crystal & space group & case & functional & remark & result \\
\hline
SrMgH4 & Cmc21 & element: H, temperature: 600, vacancies: 2 & PET-MAD, by classical dynamics & - & log10 H self-diffusivity (or upper limit) in MD simulations with a universal machine-learned force field at T = 600 K and 2% H-site vacancy concentration -6.06 cm²/s; log₁₀ H-ion conductivity (or upper bound) at 600 K with 2% H vacancies from MD with a universal interatomic potential -0.88 S/cm; Arrhenius barrier E$_{act}$ for H diffusion at a vacancy fraction of 2% on H sites, by MD with a universal ML force field 0.35 eV \\
Sr2PtH6 & Cmce & element: H, temperature: 600, vacancies: 2 & PET-MAD, by classical dynamics & an upper limit & log10 H self-diffusivity (or upper limit) in MD simulations with a universal machine-learned force field at T = 600 K and 2% H-site vacancy concentration -7.83 cm²/s; log₁₀ H-ion conductivity (or upper bound) at 600 K with 2% H vacancies from MD with a universal interatomic potential -2.63 S/cm \\